Calculated properties

Calculations on CdSnZnO3 (P4mm) (in the MgSnZnO3 lattice) with rev-vdW-DF2 (remark: doubtful) yield an electronic density of states near the Fermi level (within about 0.4 eV) of 0.155 states/eV per atom. Calculations on ZnCdW2O8 (P2) ([100] axis strained uniaxially by -0.8%) with r²SCAN yield a maximum first-shell bond length around tungsten of 2.102 Å and a mean ε_trans of 0.280 %. With PBE0@PBE, we obtain for ordered In0.4Al0.6As (C2) a calculated band gap of 2.38 eV. With GGA-PBE, we obtain for ordered Hf0.75Ti0.25O2 (P2/m) (biaxial ε∥ = +1%, (100) plane) a calculated minimum direct energy gap of 2.247 eV.